{"compound": "the gas-phase dissociative ionization e⁻ + NbO(OH) → NbO + OH⁺ + 2 e⁻", "method": "r2SCAN-D4//ωB97X-D3(BJ)", "remark": "not checked against measurements", "thermochemical threshold energy at 0 K [eV]": 17.63}
{"compound": "gas-phase ion-pair formation e⁻ + TiCpCl2 → TiCpCl⁺ + Cl⁻ + e⁻", "method": "r2SCAN-D4//ωB97X-D3(BJ)", "remark": "not checked against measurements", "thermochemical threshold energy at 0 K [eV]": 7.75}
{"compound": "CBr₃⁺ formation from gas-phase CBr₃I (e⁻ + CBr₃I → CBr₃⁺ + I + 2e⁻)", "method": "B2GP-PLYP-D3(BJ)//ωB97X-D3(BJ)", "remark": "this method's mean absolute error is over its lab check's limit", "thermochemical threshold energy at 0 K [eV]": 9.43}
{"compound": "gas-phase dissociative ionization e⁻ + RhMe(CO) → Rh(CO)⁺ + CH3 + 2 e⁻", "method": "r2SCAN-D4//ωB97X-D3(BJ)", "remark": "not checked against measurements", "thermochemical threshold energy at 0 K [eV]": 10.31}
{"compound": "gas-phase electron-impact dissociative ionization HfF₃Cl + e⁻ → Cl⁺ + HfF₃ + 2e⁻", "method": "B2GP-PLYP-D3(BJ)//ωB97X-D3(BJ)", "remark": "not checked against measurements", "thermochemical threshold energy at 0 K [eV]": 18.19}
{"compound": "gas-phase dissociative electron attachment e⁻ + HfCp(OH)2 → HfCp(OH)⁻ + OH", "method": "B2GP-PLYP-D3(BJ)//ωB97X-D3(BJ)", "remark": "not checked against measurements; spin-contaminated", "thermochemical threshold energy at 0 K [eV]": 5.35}
{"compound": "the gas-phase ion-pair formation e⁻ + BH(OH2) → BH⁻ + H2O⁺ + e⁻", "method": "B2GP-PLYP-D3(BJ)//ωB97X-D3(BJ)", "remark": "not checked against measurements; a structure keeps a stray imaginary mode; the neutral has a lower form", "thermochemical threshold energy at 0 K [eV]": 12.63}
{"compound": "gas-phase dissociative ionization e⁻ + Si(allyl)Me3 → Si(allyl)Me2⁺ + CH3 + 2 e⁻", "method": "ωB97M-V//ωB97X-D3(BJ)", "remark": "not checked against measurements", "thermochemical threshold energy at 0 K [eV]": 9.70}